Q: What does DFT (PBEsol) give for Ti2Ba3O7 (Imm2) (-1% biaxial strain in the (010) plane)?
A: The effective mass of electrons is 0.63 m_0.

Task: estimate the SevenNet-0 (machine-learned potential) result for Mg3GeZn3O7 (R3m).
Answer: E_f -1.86 eV per atom